{"compound": "CCHCHCHCCHCHC adsorbed on Rh(111) already carrying 4.0 N adatoms per square nanometre", "system": "1.01 nm² cell", "method": "RPBE//rev-vdW-DF2", "remark": "the same calculation in rev-vdW-DF2 missed its lab check on clean surfaces; the layer rearranges into a higher form than its reference, and a lower one may exist", "E_form using CH4 gas and H2 gas as references [eV]": 11.44, "shift in adsorption energy vs. the clean surface (positive if weaker) [eV]": 1.01}
{"compound": "OSiO on Co/Si-terminated CoSi(100)", "method": "RPBE//rev-vdW-DF2", "remark": "the same calculation in rev-vdW-DF2 missed its lab check", "formation energy E_f with respect to gaseous H2O, SiH4 and H2 [eV]": -1.29}
{"compound": "Al(CH3)Cl on Al/Ir-terminated IrAl(110)", "method": "rev-vdW-DF2", "remark": "this method missed its lab check", "formation energy referenced to solid Al and gas-phase CH4, HCl and H2 [eV]": -2.41}
{"compound": "NH2 on the Si-terminated (110) surface of Mo3Si", "method": "rev-vdW-DF2", "remark": "this method missed its lab check", "E_form using NH3 gas and H2 gas as references [eV]": -0.87}
{"compound": "F_O defect in a-Ga-Zn-O (Ga/Zn = 5/1)", "system": "at an O site originally bonded to Ga at 1.83 Å, Ga at 1.84 Å, Ga at 1.92 Å, Fermi level at the conduction band minimum, against ½F2 and ½O2", "method": "HSE06", "remark": "a learned potential made the glass; not checked against measurements; one site in one model; the ion has left its site, so it's more like an interstitial near a neutral vacancy", "energy of formation for charge state -1 [eV]": 0.58}
{"compound": "F_i in amorphous InGaZnO4 with a low mass density of 4.75 g/cm³", "system": "at a site where it rests at charge -1 as a fluoride ion, with F bonded to Zn at 2.00 Å, Zn at 2.07 Å, Fermi level at the conduction band minimum, against ½F2", "method": "HSE06 (relaxed in HSE06)", "remark": "a learned potential made the glass; not checked against measurements; one site in one model", "energy of formation for charge state -1 [eV]": -3.35}
{"compound": "interstitial H near the interface of amorphous HfO2 on amorphous InGaZn4O7", "system": "5.8 Å into the amorphous HfO2 from interface 2, bonded to 1 O at charge +1, bonded to 2 Hf at charge -1, Fermi level at the VBM of amorphous InGaZn4O7, against H2 molecules", "method": "r²SCAN", "remark": "one site in one model; its depth differs with its charge; not checked against measurements", "formation energy for a defect charge of +1 [eV]": -2.51}
{"compound": "CH2OH adsorbed on Co(0001)", "method": "optB88-vdW//rev-vdW-DF2", "remark": "the same calculation in rev-vdW-DF2 missed its lab check", "formation energy E_f with respect to gaseous CH4, H2O and H2 [eV]": 1.20}
{"compound": "CH3NC(CH3)NCH adsorbate on Ir(111)", "method": "r²SCAN+rVV10//rev-vdW-DF2", "remark": "the same calculation in rev-vdW-DF2 missed its lab check", "formation energy E_f with respect to gaseous CH4, NH3 and H2 [eV]": 3.81}
{"compound": "an O vacancy in amorphous In-Zn oxide (In:Zn = 1:5)", "system": "mean over sites, Fermi level at the conduction band minimum, against ½O2", "method": "HSE06 (relaxed in HSE06)", "remark": "a learned potential made the glass; not checked against measurements", "energy of formation for charge state +2 [eV]": 2.76}
{"compound": "CCCCO adsorbate on Ru(10-11)", "method": "optB88-vdW//rev-vdW-DF2", "remark": "the same calculation in rev-vdW-DF2 missed its lab check", "formation energy E_f with respect to gaseous CH4, H2O and H2 [eV]": 5.28}
{"compound": "N_O in amorphous In-Ga-Zn-O (In:Ga:Zn = 5:1:3)", "system": "at an O site originally bonded to Zn at 1.90 Å, Zn at 2.10 Å, In at 2.11 Å, In at 2.15 Å, Fermi level at the conduction band minimum, against ½N2 and ½O2", "method": "r²SCAN", "remark": "a learned potential made the glass; not checked against measurements, and a related check on crystals missed; one site in one model", "energy of formation for charge state +1 [eV]": 5.22, "energy of formation for charge state -1 [eV]": 4.30}
{"compound": "OH adsorbed on W(110)", "method": "r²SCAN+rVV10//rev-vdW-DF2", "remark": "the same calculation in rev-vdW-DF2 missed its lab check", "E_form using H2O gas and H2 gas as references [eV]": -1.49}
{"compound": "interstitial H in non-crystalline In-Zn oxide of metal ratio In:Zn = 1:2", "system": "mean over sites, Fermi level at the conduction band minimum, against ½H2", "method": "DD-PBE0", "remark": "a learned potential made the glass; not checked against measurements", "energy of formation for charge state +1 [eV]": -0.68}
{"compound": "CHCHCHCHCCH on N/Ti-terminated TiN(100)", "method": "rev-vdW-DF2", "remark": "this method missed its lab check", "E_form using CH4 gas and H2 gas as references [eV]": 8.65}
{"compound": "interstitial O2 in amorphous In-Ga-O (In:Ga = 3:1)", "system": "at a site beside a void where it rests at charge 0 as a triplet O2 molecule, with O bonded to no metal, and O bonded to no metal, Fermi level at the conduction band minimum, against O2 gas", "method": "r²SCAN", "remark": "a learned potential made the glass; not checked against measurements, and a related check on crystals missed; without dispersion; one site in one model", "energy of formation for charge state 0 [eV]": 0.80, "energy of formation for charge state -1 [eV]": 0.43, "energy of formation for charge state -2 [eV]": 0.52}